monoclinic hafnium oxide [P21/c, monoclinic], Ni in an interstitial position, charge -1, spin 1/2, about C1 symmetry, nucleus: Ni with 3 O at 1.94 to 2.14 Å and 5 Hf at 2.56 to 2.71 Å, part of the defect and with the most spin; DD-PBE0 on HSE06 geometries (remark: transition-metal guests' couplings missed their lab check; this charge is never the stable one; the orbital term is left out, and may be large); axial nickel-61 hyperfine coupling constant b (convention A∥ = a + 2b) 47.9 MHz